Calculated properties

Zn2SiO4 (space group Pnma); PBE0; E_g^PBE0 5.41 eV; vs lab value: Zn2SiO4 (willemite, R-3): band gap = 5.4 eV
orthorhombic Ba2SiO4 (space group Pnma); PBE0; E_g^PBE0 7.17 eV
Ba3SrHf4O12 (space group No. 229); PBE0; E_g^PBE0 5.97 eV
ZnSiO3 (space group No. 62); PBE0; E_g^PBE0 6.63 eV